Computed values

| formula | space group | case | functional | remark | substitution energy [eV] |
|---|---|---|---|---|---|
| cubic Hf3N4 | I-43d | Lu substituting for Hf, 1 in 24 | optB86b-vdW | doubtful: it includes the strain energy of another functional's geometry | 1.33 |
| YB₆ (yttrium hexaboride) | #221 | antimony dopant on an yttrium site (Sb_Y), 1 in 8 | LDA | doubtful: it includes the strain energy of another functional's geometry | 7.00 |
| Ba₃LaTi₄O₁₂ | #123 | cesium dopant on a barium site (Cs_Ba) (site 2 of 3), 1 in 6 | PBEsol | - | 3.45 |
| TiSi₂ (titanium disilicide) | #153 | bismuth dopant on a silicon site (Bi_Si), 1 in 18 | PBEsol | - | 2.08 |
| RhPdCuIn | #216 | ruthenium dopant on a rhodium site (Ru_Rh), 1 in 8 | WC | doubtful: it includes the strain energy of another functional's geometry | 1.36 |
| Y₆PdCu₅ | #65 | platinum dopant on a copper site (Pt_Cu) (site 2 of 3), 1 in 15 | BEEF-vdW | doubtful: it includes the strain energy of another functional's geometry | -1.97 |
| Cd₅HgS₃Se₃ | #8 | gallium dopant on a cadmium site (Ga_Cd) (site 1 of 5), 1 in 15 | MACE-MPA-0 (machine-learned potential) | - | 0.16 |
| ZrTi₆Sb₆ | #191 | magnesium dopant on a titanium site (Mg_Ti), 1 in 12 | PBEsol | - | 1.28 |
| La₃InO₆ | #36 | iron dopant on an indium site (Fe_In), 1 in 4 | PBEsol | - | 0.40 |
| Be₃ZnTe₄ | #215 | gold dopant on a beryllium site (Au_Be), 1 in 12 | r2SCAN | doubtful | 1.42 |
| ordered CdSe₀.₆₂₅Te₀.₃₇₅ | #6 | phosphorus dopant on a selenium site (P_Se) (site 1 of 5), 1 in 10 | r2SCAN | - | 2.15 |
| Ca₃ZnO | #166 | fluorine dopant on an oxygen site (F_O), 1 in 7 | r2SCAN | - | 0.46 |
| BaIn₂S₂Se₂ | #66 | arsenic dopant on a sulfur site (As_S), 1 in 8 | MACE-MPA-0+D3(BJ) (machine-learned potential) | - | 2.09 |
| Ti₃VO₈ | #10 | nitrogen dopant on an oxygen site (N_O) (site 4 of 4), 1 in 32 | r2SCAN+D3(BJ) | doubtful: it includes the strain energy of another functional's geometry | 4.08 |
| Ti₃Sn | #221 | calcium dopant on a tin site (Ca_Sn), 1 in 8 | PET-MAD-S 1.6 (machine-learned potential) | - | 4.30 |
| GaAl4P4As | I-4 | Te substituting for P, 1 in 16 | r2SCAN+D3(BJ)-ATM+SOC | doubtful: it includes the strain energy of another functional's geometry | 1.76 |
| VNi₂Al | #225 | tin dopant on an aluminum site (Sn_Al), 1 in 8 | HSE06 | doubtful: it includes the strain energy of another functional's geometry | 0.77 |
| YRh₆Si₄ | #187 | iron dopant on a rhodium site (Fe_Rh) (4-fold site), 1 in 18 | optB88-vdW | doubtful: it includes the strain energy of another functional's geometry | 1.32 |
| La2IrPt3Ga4 | C222 | Pb substituting for Ga (site 2 of 3), 1 in 12 | rev-vdW-DF2 | doubtful: it includes the strain energy of another functional's geometry | 1.56 |
| indium(III) antimonide-IV | #63 | sodium dopant on an indium site (Na_In) (site 1 of 2), 1 in 12 | HSE06 | doubtful: it includes the strain energy of another functional's geometry | -0.17 |
| Ba₅V₅O₁₄ | #164 | molybdenum dopant on a vanadium site (Mo_V) (site 2 of 3), 1 in 5 | r2SCAN | - | 2.56 |
| cubic barium fluoride | - | calcium dopant on a barium site (Ca_Ba), 1 in 8 | r2SCAN+D3(BJ) | - | 0.41 |
| IrCuAl2 | Cmme | Ge substituting for Al (14-fold site), 1 in 24 | r2SCAN+SOC | doubtful: it includes the strain energy of another functional's geometry | 2.09 |
| Mg₂In₄Ga | #1 | tin dopant on an indium site (Sn_In) (site 8 of 8), 1 in 16 | r2SCAN | - | 0.14 |